Computed values

amorphous Ga-Zn-O with Ga:Zn = 5:1, O atom (bonded to 3 Ga; 2.81 Å from the defect) at interstitial H (charge -1; as H on metal; nearest metals Ga at 1.6 Å, Ga at 1.6 Å, Ga at 2.9 Å, Ga at 3.0 Å and Ga at 3.3 Å) by DFT (r2SCAN) (remark: such values missed their lab check; a learned potential made the glass; usually not the lowest form at this charge) => ¹⁷O quadrupole coupling constant (C_Q) 6.03 MHz, η (EFG) 0.18